First-principles data

Bi2OS2 (P4/nmm) by r2SCAN+rVV10 → electrons per atom (filled shells, Bi 6s) 1.9, band centre from the valence band top (filled shells, Bi 6s) -9.61 eV, electrons per atom (filled shells, Bi 6p) 1.7, band centre from the valence band top (filled shells, Bi 6p) -3.72 eV, electrons per atom (filled shells, O 2p) 4.9, band centre from the valence band top (filled shells, O 2p) -3.35 eV
Ce2TeSe3 (Pma2) by r2SCAN+rVV10 → electrons per atom (filled shells, Ce 5d) 1.8, electrons per atom (filled shells, Ce 4f) 1.2, band centre from the Fermi level (filled shells, Ce 4f) -0.65 eV, electrons per atom (filled shells, Te 5s) 1.7, band centre from the Fermi level (filled shells, Te 5s) -11.60 eV, electrons per atom (filled shells, Te 5p) 4.0
tetragonal Hf₂NbTe (P4/mmm) by r²SCAN → electrons per atom (filled shells, Hf 5d) 3.1, band centre from the Fermi level (filled shells, Hf 5d) -2.11 eV, electrons per atom (filled shells, Nb 4d) 4.5, band centre from the Fermi level (filled shells, Nb 4d) -1.60 eV, electrons per atom (filled shells, Te 5s) 1.6, band centre from the Fermi level (filled shells, Te 5s) -13.19 eV
tetragonal ordered HfCoIrGa₀.₅Al₀.₅ (P4̄m2) by r²SCAN → electrons per atom (filled shells, Ga 4s) 1.1, band centre from the Fermi level (filled shells, Ga 4s) -7.69 eV, electrons per atom (filled shells, Ga 4p) 2.5, band centre from the Fermi level (filled shells, Ga 4p) -3.86 eV, electrons per atom (filled shells, Al 3p) 2.4, band centre from the Fermi level (filled shells, Al 3p) -3.79 eV